Calculated properties

Calculations on IrBe5 (F-43m) with DFT-r2SCAN yield an ε$_1$ at 633 nm of 0.47 and an imaginary permittivity ε″ at 633 nm of 2.3.
With DFT-r2SCAN, we obtain for Ti$_4$CoS$_8$ (C2/m, #12) a Co local moment of 1.82 Bohr magnetons.
With DFT-r2SCAN, we obtain for ZnFeMn$_4$N$_2$ (P$\bar{6}$m2, #187) a 3d orbital population per Mn atom (occupied states) of 5.5, a barycentre of the filled part of the Mn 3d band referenced to the Fermi energy of -3.13 eV, a 3d orbital population per Fe atom (occupied states) of 6.6, a barycentre of the filled part of the Fe 3d band referenced to the Fermi energy of -2.84 eV, a 3d orbital population per Zn atom (occupied states) of 10 and a barycentre of the filled part of the Zn 3d band referenced to the Fermi energy of -7.60 eV.
With DFT-r2SCAN, we obtain for PbPdTi (F$\bar{4}$3m, #216) a Pugh's ratio B/G of 2.91, a longitudinal speed of sound of 4.22 km s⁻¹, a sound velocity v$_T$ (shear mode) of 2.05 km s⁻¹, a mean sound velocity v$_m$ of 2.30 km s⁻¹, a T$_{Debye}$ of 250 K and an amorphous limit of the lattice thermal conductivity of 0.62 W/mK.